| compound | symmetry | system | functional | remark | result |
|---|---|---|---|---|---|
| the reaction CH3NH* → CH2NH* + H* on Si-terminated hexagonal MoSi2(10-11) | - | - | RPBE//rev-vdW-DF2 | not checked against measurements | surface reaction energy ΔE, each adsorbate in its own cell 0.31 eV |
| gas-phase reaction Zn(C2H5)(hfac) → Zn(hfac) + C2H5 | - | hfac: hexafluoroacetylacetonate | r2SCAN+rVV10//PBE0-D3(BJ) | not checked against measurements | ΔH$_{rxn}$ at 298 K 263.2 kJ mol⁻¹ |
| amorphous indium gallium zinc oxide with an atomic ratio of In:Ga:Zn = 10:1:1 | - | In atom (bonded to 5 O at 2.10 to 2.32 Å), defect-free, quenched sample 4 | HSE06 on r2SCAN geometries | such values missed their lab check, which had only other elements; a learned potential made the glass | ¹¹⁵In NQCC (C_Q) -120 MHz |
| magnesium monoxide (MgO) | - | B atom occupying a Mg lattice site (BMg), charge -1, B relaxed off the site | PBEsol | - | d(B–O) for the nearest O atom among the neighbours of B and of its original site 1.40 Å; B–O stretching force constant for the nearest O among the neighbors of B and of its initial site 19.3 eV/Å²; B–O distance for the 2nd to 5th nearest O atoms among the neighbors of B and of its initial site 2.35 Å; B–O bond-stretching force constant (2nd to 5th closest O atoms among the neighbours of B and of its original site) 0.7 eV/Å²; interatomic distance between B and the 6th nearest of the oxygen atoms neighboring it or its starting position 2.87 Å; B–O stretching force constant for the 6th nearest O among the neighbors of B and of its initial site 1.2 eV/Å² |
| regular Al-O bonding site near the all-amorphous interface of Al$_{2}$O$_{3}$ on InGa$_{3}$Zn$_{2}$O$_{8}$ | - | 0.1 Å into the amorphous InGa3Zn2O8 from interface 1, total charge 0, reaction: among the atoms of Al-O + H2, a step that breaks In-O and H-H and forms In-H, Zn-O and O-H | RPBE | one path at one site in one model; a more direct path may be much lower; not checked against measurements | apparent activation energy relative to the separated neutral site and gas-phase H$_{2}$ 2.74 eV |
| the Σ27 (552)[1-10] symmetric tilt grain boundary in CsCl-type RhAl | - | - | r2SCAN | not checked against measurements | work of separation per unit area 2.89 J m⁻² |
| reaction CHCHCHCHC* + O* → CHCCHCHC* + OH* on the W(110) surface | - | - | optB88-vdW//rev-vdW-DF2 | the same calculation in rev-vdW-DF2 missed its lab check | E$_{act}$ vs. separately adsorbed reactants 1.61 eV |
| the gas-phase ion-pair formation e⁻ + SiEt3Cl → SiEt3⁺ + Cl⁻ + e⁻ | - | - | r2SCAN-D4//ωB97X-D3(BJ) | not checked against measurements | thermochemical reaction threshold ΔE(0 K) 7.47 eV |
| gas-phase reaction Hf(CH3O)3Cp + cyclo[CH2SiH2CH2SiH2] → Hf(CH2SiH2CH2SiH2OCH3)(CH3O)2Cp | - | second reactant: a molecular model of a carbosilane ring of two Si; surface modeled: a low-k organosilicate | ωB97M-V//ωB97X-D3(BJ) | not checked against measurements | enthalpy of the singlet transition state relative to the separated reactants at 298 K 37.8 kJ mol⁻¹ |
| bare TiN(100) surface | - | reaction [C2H6N]* + Mo(C6H6)2 → [C2H6N]Mo(C6H6)* + C6H6 at a full inhibitor layer of bis(dimethylamino)dimethylsilane (bound by SiMe2(NMe2)2 → SiC4H12N* + C2H6N*; 1.1 per nm²), less one molecule per cell,, 1.78 nm² cell | rev-vdW-DF2//r2SCAN+rVV10 | not checked against measurements; from a constrained structure, not a true saddle; its electronic state is in doubt | activation energy E$_{a}$ referenced to the adsorbed state 2.36 eV |
| a free-standing (001) film of 13 cation layers cut from rutile (P42/mnm) GeO2 | - | bare | r2SCAN+rVV10 | this method missed its lab check | percentage change from bulk in the separation of cation layers 1 and 2 (labelled from the surface inwards, mean of upper and lower faces) -26.3 %; percentage change from bulk in the separation of cation layers 2 and 3 (labelled from the surface inwards, mean of upper and lower faces) 17.1 %; percentage change from bulk in the separation of cation layers 3 and 4 (labelled from the surface inwards, mean of upper and lower faces) -8.0 %; percentage change from bulk in the separation of cation layers 4 and 5 (labelled from the surface inwards, mean of upper and lower faces) 4.7 %; percentage change from bulk in the separation of cation layers 5 and 6 (labelled from the surface inwards, mean of upper and lower faces) -2.0 %; percentage change from bulk in the separation of cation layers 6 and 7 (labelled from the surface inwards, mean of upper and lower faces) 0.8 % |
| low-density non-crystalline InGaZnO$_{4}$ (mass density 4.75 g/cm³) | - | O atom (bonded to 2 In, 1 Ga and 1 Zn; 3.34 Å from the defect) at interstitial H (charge -1; as H on metal; nearest metals In at 1.8 Å, Ga at 2.8 Å, In at 3.1 Å, In at 3.1 Å and Zn at 3.2 Å) | HSE06 on r2SCAN geometries | such values missed their lab check; a learned potential made the glass; usually not the lowest form at this charge | ¹⁷O NMR quadrupolar coupling parameter C_Q -2.72 MHz |
| an O vacancy with added H near the interface of amorphous HfO2 on amorphous In3GaZn2O8 | - | 2.9 Å into the amorphous In3GaZn2O8 from interface 1 | HISS | one site in one model; shallow levels aren't counted; the passivant doesn't stay bonded at the defect; includes a wider rearrangement of the stack; its depth differs with its charge | stable charge state at the a-In$_{3}$GaZn$_{2}$O$_{8}$ VBM 3 e; stable charge q with the Fermi energy at the amorphous In$_{3}$GaZn$_{2}$O$_{8}$ conduction-band edge 1 e |
| gaseous CH2ClCH2Cl | - | name: 1,2-dichloroethane | ωB97X-D3(BJ) | - | vibrational zero-point energy 1.603 eV; lowest normal-mode frequency (harmonic) 120 cm-1; highest normal-mode frequency (harmonic) 3201 cm-1 |
| amorphous In-Ga-Zn oxide (In:Ga:Zn = 1:3:2) | - | O atom (bonded to 1 Ga and 2 Zn; 2.52 Å from the defect) at interstitial H (charge -1; as H on metal; nearest metals Zn at 1.6 Å, Ga at 1.8 Å, Zn at 2.8 Å, Zn at 2.9 Å and Ga at 2.9 Å) | LAK on r2SCAN geometries | such values missed their lab check; a learned potential made the glass; usually not the lowest form at this charge | ¹⁷O NMR quadrupolar coupling parameter C_Q 4.03 MHz |
| interstitial O$_{2}$ molecule in a-InGaZnO of composition In:Ga:Zn = 4:2:3 | - | at a site beside a void where it rests at charge -1 as a superoxide ion, with O bonded to Zn at 2.10 Å, Zn at 2.17 Å, and O bonded to Zn at 2.05 Å, Zn at 2.48 Å | DD-PBE0 | a learned potential made the glass; not checked against measurements, and a related check on crystals missed; one site in one model; includes a lasting rearrangement of the glass | (-1/-2) level's depth below the conduction band minimum 0.61 eV |
| amorphous oxide of In and Ga in the atomic ratio 3:1 | - | In atom (neighbours O at 2.10, 2.15, 2.16, 2.19, 2.36 and 2.36 Å; nearest metal In at 3.12 Å; 4.72 Å from the defect) at an O vacancy holding one H (charge 0; as H on metal; the missing O was bonded to 4 In; nearest metals In at 1.9 Å, In at 2.0 Å, In at 2.4 Å, In at 3.8 Å and In at 3.8 Å) | LAK on r2SCAN geometries | a learned potential made the glass; it may ionize in a larger cell; this form is never the stable one in HSE06 | integrated s spin density within the atom's PAW sphere 0.005 electrons; p spin population ρ$_{p}$ inside the atom's PAW sphere 0.002 electrons; on-site d spin population (PAW sphere) 0.001 electrons |
| clean (0001) facet of Ru | - | MoO2Cl2 adsorbed on a full inhibitor layer of (dimethylamino)trimethylsilane (bound by SiMe3(NMe2) → SiC5H14N* + ½ H2; 1.9 per nm²), 1.57 nm² cell | r2SCAN+rVV10 | it binds more strongly between the inhibitors | minimum O(molecule)–Ru(surface) distance 2.07 Å; vertical distance of the precursor's Mo above the undisturbed layer's highest heavy atom -0.7 Å; net molecular charge in the adsorbed state (Bader partitioning) -0.88 e |
| gaseous Sn(acac) | - | name: (acetylacetonato)tin | ωB97M-V//ωB97X-D3(BJ) | - | ΔE for cation relaxation from the neutral equilibrium structure -0.20 eV |
| PtS$_{2}$ (top)/GaS (bottom) bilayer with antiparallel orientation and AbbA AcB stacking | - | sites lettered from the bottom, anions in capitals, strained to a common lattice | HSE06-D3(BJ) on r2SCAN+rVV10 geometries | not checked against measurements | Δφ (electrostatic potential in vacuum, above minus below) -31.5 mV |
| a free-standing (100) film of 6 cation layers cut from β (C2/m) Ga2O3 | - | indexed on a 12.2 × 3.0 × 5.8 Å cell, 2×1 cell, bare | r2SCAN+rVV10 | this method missed its lab check | percentage change from bulk in the separation of cation layers 1 and 2 (labelled from the surface inwards, mean of upper and lower faces) -0.2 %; percentage change from bulk in the separation of cation layers 2 and 3 (labelled from the surface inwards, mean of upper and lower faces) -1.1 %; percentage change from bulk in the separation of cation layers 3 and 4 (labelled from the surface inwards, mean of upper and lower faces) -0.1 % |
| reaction Al(CH3CH(CH2)CH3)2Cl* → Al(CH3CH(CH2)CH3)Cl* + CH3CH(CH2)CH3* on Al-terminated θ-CuAl2(001) | - | - | harmonic transition-state theory on RPBE//rev-vdW-DF2 | - | lg(k$_{fwd}$/s⁻¹) at 200 °C 5.8; lg(k$_{fwd}$/s⁻¹) at 300 °C 6.9; lg(k$_{fwd}$/s⁻¹) at 400 °C 7.7; log10 of the reverse reaction rate per site in s⁻¹ at unit coverages and 300 °C 4.1; log10 of the reactive sticking coefficient at 300 °C -9.3 |
| Ir substituting for Ti in amorphous Ti$_{35}$Al$_{15}$N$_{50}$ | - | mean over sites | RPBE on r2SCAN geometries | not checked against measurements; a learned potential made the glass; some hops don't start from their lowest state; some hops differ from the host atom's; sites were chosen for an easy hop of the host's atom | vacancy binding energy, E$_{b}$, with a neighbouring Ti vacancy (positive if attractive) 0.02 eV; activation energy offset from titanium self-diffusion by vacancy hopping (migration energy difference minus vacancy binding energy) 0.01 eV |
| CaF2 | Fm-3m | O on F's site next to interstitial H, charge 0, atom: Ca with 7 F at 2.32 to 2.43 Å, 1 H at 2.33 Å and 1 O at 2.40 Å, 2.3 Å from the defect | PBEsol ΔSCF on r2SCAN geometries | such values missed their lab check, which had only other elements | Ca 2p core-level binding energy shift from the defect-free crystal -0.22 eV |